DFT results

r2SCAN run on Mn5O8 (C2/m) finished: computed maximum bandgap in the neighbourhood of the Fermi energy = 0.223 eV, computed energy separation between the highest filled and lowest empty states = 0.223 eV
HSE06 run on delafossite CuInO2 (R-3m, No. 166), mercury substituting for indium (Hg_In), substitution level 1/7 finished: computed maximum bandgap in the neighbourhood of the Fermi energy = 0.928 eV, computed energy separation between the highest filled and lowest empty states = 0.000 eV, total magnetization of the cell = 1 Bohr magnetons, largest on-site spin moment = 0.184 Bohr magnetons
r²SCAN+rVV10 run on TeSe (P3221, No. 154), neutral selenium-site vacancy (V_Se), supercell of 24 atoms finished: computed maximum bandgap in the neighbourhood of the Fermi energy = 0.346 eV, computed energy separation between the highest filled and lowest empty states = 0.000 eV; vs lab value: undoped Se0.5Te0.5 (alloy, P3121): optical gap = 0.75 eV (approximate, nominal composition, optical absorption)
HSE06@PBE run on Na2PS3 (C2/m) finished: computed maximum bandgap in the neighbourhood of the Fermi energy = 3.885 eV, computed energy separation between the highest filled and lowest empty states = 3.885 eV
r²SCAN+rVV10 run on YScGaN3 (P3m1, No. 156), ε_biaxial = -3%, strain plane (0001) finished: computed maximum bandgap in the neighbourhood of the Fermi energy = 1.125 eV, computed energy separation between the highest filled and lowest empty states = 1.125 eV
HSE06@PBE run on wurtzite BN finished: computed maximum bandgap in the neighbourhood of the Fermi energy = 6.532 eV, computed energy separation between the highest filled and lowest empty states = 6.532 eV; vs lab value: BN (hexagonal (α-BN), P63/mmc): band gap = 6.0 eV (approximate)
PBE run on In2SeS, 2D sheet finished: computed maximum bandgap in the neighbourhood of the Fermi energy = 1.551 eV, computed energy separation between the highest filled and lowest empty states = 1.551 eV
revTPSS run on PbSnSeTe (R3m, No. 160), neutral lead-on-tin antisite defect (Pb_Sn), supercell of 28 atoms finished: computed maximum bandgap in the neighbourhood of the Fermi energy = 0.254 eV, computed energy separation between the highest filled and lowest empty states = 0.254 eV